We ran r²SCAN on Cs2Nb4O23U4 (No. 8) and found that its nearest neighbours (U–O) is 1.80 Å, its nearest neighbours (Nb–O) is 1.85 Å and its nearest neighbours (Cs–O) is 3.18 Å. We ran r²SCAN on Al2Pt9Y (No. 123) and found that its nearest neighbours (Pt–Al) is 2.73 Å, its nearest neighbours (Pt–Pt) is 2.73 Å and its nearest neighbours (Y–Pt) is 2.81 Å. We ran r2SCAN+rVV10 on C24H24CuN6O8S2 (P-1) and found that its nearest neighbours (H–O) is 0.98 Å, its nearest neighbours (N–H) is 1.02 Å, its nearest neighbours (H–C) is 1.08 Å, its nearest neighbours (N–N) is 1.26 Å, its nearest neighbours (C–C) is 1.38 Å and its nearest neighbours (O–S) is 1.46 Å. We ran r²SCAN on AlPt4Sc5 (No. 123) and found that its nearest neighbours (Sc–Pt) is 2.79 Å and its nearest neighbours (Sc–Al) is 2.93 Å. When AsHf2PS2 (No. 44) is calculated with r²SCAN, the nearest neighbours (As–P) is 2.32 Å and the nearest neighbours (Hf–S) is 2.58 Å. When BaCo2In9 (No. 191) is calculated with r²SCAN, the nearest neighbours (Co–In) is 2.51 Å and the nearest neighbours (Ba–In) is 3.83 Å. We ran r²SCAN on Mg7Rh2Sn2 (No. 71) and found that its nearest neighbours (Mg–Rh) is 2.71 Å, its nearest neighbours (Rh–Sn) is 2.78 Å and its nearest neighbours (Mg–Mg) is 2.79 Å. We ran r²SCAN on GaRh5Ti4 (No. 123) and found that its nearest neighbours (Rh–Ga) is 2.65 Å and its nearest neighbours (Ti–Rh) is 2.65 Å. When CrN4Pu2Sr (No. 63) is calculated with r²SCAN, the nearest neighbours (Cr–N) is 1.85 Å, the nearest neighbours (Pu–N) is 2.31 Å and the nearest neighbours (Sr–N) is 2.82 Å. We ran r2SCAN+U on MnO3Tl (No. 15) and found that its nearest neighbours (Mn–O) is 1.93 Å and its nearest neighbours (Tl–O) is 2.14 Å. We ran r²SCAN on MgPd2Si2Sr (No. 164) and found that its nearest neighbours (Pd–Si) is 2.49 Å, its nearest neighbours (Mg–Pd) is 2.74 Å and its nearest neighbours (Sr–Si) is 3.33 Å. We ran r²SCAN on CaCu5Ga7 (No. 44) and found that its nearest neighbours (Cu–Ga) is 2.49 Å, its nearest neighbours (Cu–Cu) is 2.55 Å, its nearest neighbours (Ga–Ga) is 2.59 Å and its nearest neighbours (Ca–Ga) is 2.96 Å. We ran r²SCAN on HoMn6Sn6 (No. 191) and found that its nearest neighbours (Mn–Sn) is 2.77 Å and its nearest neighbours (Ho–Sn) is 3.07 Å. We ran r2SCAN+U on CoP2O7 (P-1) and found that its nearest neighbours (P–O) is 1.51 Å and its nearest neighbours (Co–O) is 1.83 Å. When HO2Pm (No. 11) is calculated with r²SCAN, the nearest neighbours (O–H) is 0.96 Å and the nearest neighbours (Pm–O) is 2.34 Å. We ran r²SCAN on AlLaMgZn2 (No. 119) and found that its nearest neighbours (Zn–Zn) is 2.48 Å, its nearest neighbours (Mg–Zn) is 2.67 Å, its nearest neighbours (Zn–Al) is 2.67 Å and its nearest neighbours (La–Zn) is 3.33 Å.